Computed values

a rutile TiO₂ supercell (16 formula units) containing 1 oxygen vacancy and 2 Al substituting for Ti (lowest arrangement found, (110) film at +1% biaxial strain, space group Cm) was studied in r2SCAN+rVV10 (remark: not checked against measurements; the rutile cell can't hold a distortion that may lower it; for one orientation of the dopants), where its ECN of Ti equals 5.5, its maximum displacement of titanium atoms from their ideal sites equals 0.38 Å and its maximum displacement of oxygen atoms from their ideal sites equals 0.18 Å.
The vacancy-vacancy pair (V(Ga)–V(As)) in CuAu-I ordered InGaAs₂ (an ordered alloy, in its lowest form at each charge) was studied in DD-r2SCAN (remark: not checked against measurements), where its V_rel (q = 0) equals 2.3 Å3, its rate of change of formation energy with (001) in-plane biaxial tensile strain at charge 0 equals -35 meV/%, its formation energy change per unit tensile strain under uniaxial stress along [100] (tetragonal axes), lowest value over orientations, q = 0 equals -35 meV/% and its maximum strain derivative of the defect formation energy over orientations, uniaxial tension along [100] of the tetragonal cell, charge state 0 equals 1 meV/%.